First-principles data

Within r2SCAN ΔSCF on r2SCAN+rVV10 geometries, a surface Co atom (bonded to H and 9 Co, and to C of the adsorbate; 0.1 Å above the adsorbate-free surface's top heavy atom) beside intact adsorbed AlMe2Cl on bare Co(0001) surface (coverage 1.19 per nm²) (remark: its lab check passed, but had no case like this; partly dissociated, with a bond stretched by over 18%; at best metastable, as a reacted form is lower; about the mean of a spin-split line) is found to have a core-level Co 2p3/2 binding-energy shift (relative to the substrate's own line) of -0.07 eV, an initial-state part of the Co 2p3/2 shift (relative to the substrate's own line) of -0.15 eV and a final-state (screening) part of the Co 2p3/2 shift (relative to the substrate's own line) of 0.08 eV.